First-principles data

RhTa5O14 (P-1) by r2SCAN+rVV10 => compression modulus 161 GPa
Na2Ni2Co3AlO12 (P31m) by DFT (r2SCAN) => compression modulus 78 GPa
Zn2SbAs (P212121) by r2SCAN+rVV10 => compression modulus 65 GPa
In16O17 (Amm2) by DFT (r2SCAN) => compression modulus 93 GPa